compound & symmetry & case & functional & calculated energy band gap [eV] & observed \\
\hline
gamma-tritin tetranitride & - & - & WC & 0.47 & band gap = 1.6 eV (γ, spinel, direct, approximate) \\
hexagonal Hf$_{4}$SiC$_{2}$P & #187 & - & HSE06 hybrid DFT & 0.00 & - \\
tetragonal Sr$_{2}$AlO$_{3}$H & #107 & +1.5% (110) biaxial strain & HISS+SOC & 5.95 & - \\
KLi2As & Pmmn & - & HSEsol & 1.37 & - \\
InGa2N2As & P3m1 & at 5 GPa & DFT (PBEsol) & 0.00 & - \\
trigonal Y$_{2}$ZrCu$_{3}$ & #164 & - & HSE06 hybrid DFT & 0.00 & - \\
Ba2ZnO3 & Immm & - & HSE06 hybrid DFT & 3.35 & - \\
Rb2ZnGeS4 & I-42m & - & DD-RSH-CAM & 4.91 & - \\
monoclinic TiW$_{2}$NbC$_{2}$ & #6 & lattice parameters set to TiTa$_{2}$NbC$_{2}$ values & r2SCAN meta-GGA & 0.00 & - \\
NaLi3Be2S4 & Cm & - & HSE06 hybrid DFT & 5.08 & - \\
CaLa2CSn & P4/mmm & - & HISS & 0.00 & - \\
hexagonal IrGa & #194 & - & rMS-RPBEl & 0.00 & - \\
In5N4P & R3m & at 20 GPa & HSE06 hybrid DFT & 0.00 & - \\
monoclinic Ca$_{2}$LaBiO$_{6}$ & #12 & - & HSE06 hybrid DFT & 3.07 & - \\
tetragonal La$_{2}$RuSe & #123 & - & HSE06 hybrid DFT & 0.00 & - \\
trigonal PbHgS$_{2}$ & #156 & lattice parameters set to CdHgS$_{2}$ values & HSE12 & 0.81 & - \\
orthorhombic Ba$_{4}$ZrSnO$_{8}$ & #65 & - & HSE06 hybrid DFT & 5.01 & - \\
rhombohedral ordered Mg$_{0.5}$Zn$_{0.5}$O & #160 & uniaxial strain ∥ [11$\bar{2}$0]: -4.5% & HSE06 hybrid DFT & 3.30 & Mg0.5Zn0.5O (alloy): band gap = 4.5 eV (film, metastable solid solution) \\
rhombohedral Li$_{2}$TeI$_{6}$ & #148 & - & HSE06+D3 & 2.71 & - \\
Cu2ZnGeS2Te2 & Fmm2 & at 4 GPa & HSE06 hybrid DFT & 0.61 & - \\
tetragonal TaTi$_{5}$Rh$_{2}$ & #115 & - & HSE03+SOC & 0.00 & - \\
rhombohedral ordered Al$_{0.8}$Ga$_{0.2}$N & #166 & - & CAM-B3LYP & 7.87 & - \\
triclinic ordered ZnSi$_{0.25}$Ge$_{0.75}$N$_{2}$ & #1 & - & HSE06 hybrid DFT & 3.74 & - \\
hexagonal Mn$_{3}$N & #187 & - & r2SCAN meta-GGA & 0.00 & - \\